Simulation summary

Calculations on ZrO2:Y (Pca2₁, 6.25% cation-site substitution, 1.56% of O sites vacant for charge balance) (ε_biax = +2%, (001) film, one Zr30Y2O63 SQS, monodomain, axes: 1 long, 3 along P (P = 0 in fluorite)) with r2SCAN+rVV10 (remark: not checked against measurements) yield an elastic constant C11 of 246 GPa, an elastic constant C22 of 347 GPa, an elastic constant C33 of 336 GPa, an elastic constant C23 of 106 GPa, an elastic constant C13 of 74 GPa and an elastic constant C12 of 76 GPa. With DFT (PBEsol), we obtain for Mg/Ti co-substituted wurtzite AlN with cation-site fractions of 16.7% Mg and 16.7% Ti ((0001) thin film under -3% biaxial strain, one quasirandom Al32Mg8Ti8N48 supercell, monodomain state) (remark: not checked against measurements) an elastic constant C11 of 344 GPa, an elastic constant C12 of 164 GPa, an elastic constant C13 of 124 GPa, an elastic constant C33 of 323 GPa and an elastic constant C44 of 76 GPa. With DFT (PBEsol), we obtain for hexagonal wurtzite AlN containing yttrium on 25% of cation sites, arranged as whole columns along [0001] (Al36Y12N48 supercell, cell relaxed to zero stress, no domain walls) (remark: not checked against measurements) an elastic constant C11 of 263 GPa, an elastic constant C12 of 134 GPa, an elastic constant C13 of 106 GPa, an elastic constant C33 of 259 GPa and an elastic constant C44 of 83 GPa. Calculations on wurtzite AlN with Mg on 16.7% of the cation sites and Zr on 16.7% of the cation sites ((0001) film at -3% biaxial strain, one quasi-random Al32Mg8Zr8N48 cell, single domain) with DFT-LDA (remark: not checked against measurements) yield an elastic constant C11 of 320 GPa, an elastic constant C12 of 162 GPa, an elastic constant C13 of 129 GPa, an elastic constant C33 of 298 GPa and an elastic constant C44 of 72 GPa. Calculations on Lu-substituted wurtzite Ga0.75Sc0.25N (8.33% cation-site substitution) (single-domain, fully relaxed Ga32Sc12Lu4N48 supercell, one special quasi-random structure) with DFT-LDA (remark: not checked against measurements) yield an elastic constant C11 of 281 GPa, an elastic constant C12 of 148 GPa, an elastic constant C13 of 127 GPa, an elastic constant C33 of 224 GPa and an elastic constant C44 of 75 GPa. With DFT-LDA, we obtain for wurtzite Al0.75Sc0.25N with Si on 6.25% of the cation sites and compensating vacancies on 2.08% of the cation sites ((0001) film at +2% biaxial strain, one quasi-random Al32Sc12Si3N48 cell, single domain) (remark: not checked against measurements) an elastic constant C11 of 299 GPa, an elastic constant C12 of 133 GPa, an elastic constant C13 of 122 GPa, an elastic constant C33 of 165 GPa and an elastic constant C44 of 111 GPa. With r2SCAN+rVV10, we obtain for ZrO2:Mg (Pca2₁, 3.12% cation-site substitution, 1.56% of O sites vacant for charge balance) (ε_biax = +1%, (001) film, one Zr31MgO63 SQS, monodomain, axes: 1 long, 3 along P (P = 0 in fluorite)) (remark: not checked against measurements) an elastic constant C11 of 307 GPa, an elastic constant C22 of 364 GPa, an elastic constant C33 of 358 GPa, an elastic constant C23 of 114 GPa, an elastic constant C13 of 89 GPa and an elastic constant C12 of 107 GPa.